{"compound": "SnReSe₄", "space_group": "No. 187", "method": "rev-vdW-DF2", "lattice parameter a [Å]": 3.585, "unit-cell parameter c [Å]": 12.38, "density [g/cm^3]": 7.481, "average nearest-neighbor distance [Å]": 2.649, "d_min(Re–first shell) [Å]": 2.566, "longest Re–neighbour distance in the first coordination sphere [Å]": 2.566}
{"compound": "KMgP", "space_group": "No. 129", "method": "WC", "computed smallest direct gap [eV]": 1.806}
{"compound": "Co3Ge2", "space_group": "P-6m2", "system": "+0.75% uniaxial strain along [0001]", "method": "CHGNet 0.3.0 (machine-learned potential)", "total energy per atom referenced to zero strain [meV per atom]": 0.399, "applied uniaxial stress (σ > 0 for tension) [GPa]": 1.345}
{"compound": "tungsten(VI) sulfide", "space_group": "No. 113", "system": "pressure: 2 GPa", "method": "DFT-HSE06", "computed smallest direct gap [eV]": 1.216}
{"compound": "Mg3CdZn2Se6", "space_group": "P3m1", "method": "DFT-PBEsol", "mh* (harmonic average over directions) [m_0]": 0.427, "shear modulus (VRH average) [GPa]": 17.47, "VRH-averaged elastic modulus E [GPa]": 47.22, "elastic stiffness coefficient c11 [GPa]": 77.75, "elastic stiffness coefficient c12 [GPa]": 42.94}
{"compound": "Zr2N2S", "space_group": "P-3m1", "system": "+2.4% biaxial strain in the (11-20) plane", "method": "DFT-PBEsol", "minimum optical phonon frequency ω_min at the Γ point (imaginary modes negative) [1/cm]": 149.9}
{"compound": "NaAgBr₂", "space_group": "No. 123", "method": "GW (G0W0 from PBEsol)", "computed smallest direct gap [eV]": 4.205}
{"compound": "Ti₂NbWCo₈", "space_group": "No. 25", "system": "+2% isotropic strain within the (010) plane", "method": "DFT-PBEsol", "density of states N(E) averaged over approximately EF ± 0.4 eV [states/eV per atom]": 1.515, "spin polarization near the Fermi level [%]": -11.86, "highest spin moment of any atom [Bohr magnetons]": 0.552, "average in-plane stress (tensile positive) [GPa]": 8.279}
{"compound": "Mg₄ZrTiO₈", "space_group": "No. 12", "system": "+3% [001] uniaxial strain", "method": "MACE-MPA-0+D3(BJ) (machine-learned potential)", "volume per atom [Å^3/atom]": 11.5}
{"compound": "LiPF6", "space_group": "R-3", "method": "mBJ", "conduction-band effective mass [m_0]": 1.57}
{"compound": "Mn2CoNi", "space_group": "P2/m", "method": "WC", "remark": "not the ground state", "total magnetic moment per atom [μB per atom]": 1.52}
{"compound": "YScGa₄N₆", "space_group": "No. 8", "system": "+0.8% isotropic strain within the (100) plane", "method": "DFT (LDA)", "conduction-band effective mass [m_0]": 0.45}